Simulation summary

r2SCAN+rVV10 run on a free-standing (001) film of 4 cation layers cut from monoclinic (P21/c) Hf0.5Zr0.5O2, Hf and Zr in alternate planes, with 2 H2O taken up on each face per 27 Å² cell (remark: not checked against measurements; sensitive to the arrangement of H) finished: absolute vacuum-level difference between the two surfaces = 0.18 eV, Δ(E_vac − E_VBM) relative to the bare film (bulk VBM, mean of the two faces) = -1.39 eV
r2SCAN+rVV10 run on t-ZrO2 (112) slab in vacuum (P42/nmc, 8 cation layers), Miller indices referred to a 3.6 × 3.6 × 5.2 Å cell, 3 NH3 adsorbed per 37 Å² surface cell on each side (remark: not checked against measurements; it may have no barrier to the lower form; some molecules are loosely bound and turn easily; sensitive to the arrangement of H; only metastable) finished: absolute vacuum-level difference between the two surfaces = 0.00 eV, Δ(E_vac − E_VBM) relative to the bare film (bulk VBM, mean of the two faces) = -0.75 eV
r2SCAN on r2SCAN+rVV10 geometries run on t-HfO2 (112) slab in vacuum (P42/nmc, 8 cation layers), Miller indices referred to a 3.6 × 3.6 × 5.2 Å cell, 3 NH3 adsorbed per 36 Å² surface cell on each side (remark: not checked against measurements; the film left that phase as it relaxed, and what it became depends on the search; some molecules are loosely bound and turn easily; sensitive to the arrangement of H) finished: absolute vacuum-level difference between the two surfaces = 0.00 eV
r2SCAN+rVV10 run on 4-cation-layer rutile (P42/mnm) SnO2(110) slab in vacuum, 2×1 supercell, 2 HCl adsorbed on each surface per 43 Å² cell (remark: not checked against measurements; sensitive to the arrangement of H) finished: absolute vacuum-level difference between the two surfaces = 0.00 eV, Δ(E_vac − E_VBM) relative to the bare film (bulk VBM, mean of the two faces) = -0.15 eV
PBEsol on r2SCAN+rVV10 geometries run on freestanding Al2O3 thin film with (001) surfaces and 6 cation layers derived from the bulk θ structure (C2/m), 11.8 × 2.9 × 5.6 Å cell setting, 2×1 lateral supercell, uptake of 2 HCl per 34 Å² of each surface (remark: not checked against measurements; sensitive to the arrangement of H) finished: absolute vacuum-level difference between the two surfaces = 0.00 eV
LDA on r2SCAN+rVV10 geometries run on a free-standing (11-20) film of 6 cation layers cut from α (corundum, R-3c) Ga2O3, indexed on a 5.0 × 5.0 × 13.4 Å cell, with 4 H2O taken up on each face per 39 Å² cell (remark: not checked against measurements; some molecules are loosely bound and turn easily; sensitive to the arrangement of H) finished: absolute vacuum-level difference between the two surfaces = 0.03 eV
r2SCAN+rVV10 run on a free-standing (100) film of 8 cation layers cut from anatase (I41/amd) TiO2, 2×1 cell, with 7 H2O taken up on each face per 72 Å² cell (remark: not checked against measurements; some molecules are loosely bound and turn easily; sensitive to the arrangement of H) finished: absolute vacuum-level difference between the two surfaces = 0.00 eV, Δ(E_vac − E_VBM) relative to the bare film (bulk VBM, mean of the two faces) = -0.78 eV
PBEsol on r2SCAN+rVV10 geometries run on (100)-cut slab of B1-MgO (Fm-3m) with 8 cationic layers and vacuum on both sides, 2×2 supercell, 4 H2O adsorbed on each surface per 35 Å² cell (remark: not checked against measurements; sensitive to the arrangement of H) finished: absolute vacuum-level difference between the two surfaces = 0.00 eV